r2SCAN meta-GGA predicts that Zr4Nb4Ni (C2/m) has a formation energy of -0.07 eV per atom.
r2SCAN+rVV10 gives IrTeSe (Pnma) a formation energy of -0.36 eV per atom.
r2SCAN+U+rVV10 predicts that WCl2F (Cmcm) has a formation energy of -1.46 eV per atom.
r2SCAN meta-GGA gives MgIr2O4 (Fd-3m) a formation energy of -1.20 eV per atom.
r2SCAN+rVV10 predicts that Rb2BeI4 (P21/m) has a formation energy of -1.29 eV per atom.
r2SCAN+rVV10 gives AgPbBiSe3 (Imm2) a formation energy of -0.41 eV per atom.
r2SCAN meta-GGA predicts that Ta2GeSi3 (P4mm) has a formation energy of -0.31 eV per atom.
r2SCAN meta-GGA predicts that Fe2Ir3Sn (P-3m1) has a formation energy of -0.07 eV per atom.
DFT (PBEsol) predicts that VWTc2 (Fm-3m) has a formation energy of -0.17 eV per atom.
r2SCAN meta-GGA gives BeSc2TiO6 (Pnma) a formation energy of -3.50 eV per atom.
r2SCAN+rVV10 gives InPSe2S2 (C2) a formation energy of -0.42 eV per atom.
r2SCAN+rVV10 predicts that YBiO4 (C2/c) has a formation energy of -2.24 eV per atom.